{"formula": "(101)-oriented alpha-cristobalite SiO2 with 4.9 Q3 Si-OH surface sites per nm²", "case": "band of the O-H stretch of OH bonded to Si (one mode per cell) at the reacting site after the step O-HfCl3* + HCOOH → O-HfCl2(O2CH)* + HCl (earlier: HfCl4 binds at O-H and loses Cl as HCl), 1.6 nm² cell", "xc": "rev-vdW-DF2", "remark": "such values missed their lab check in r2SCAN+rVV10; the product may have lower forms", "harmonic frequency [cm-1]": 3682}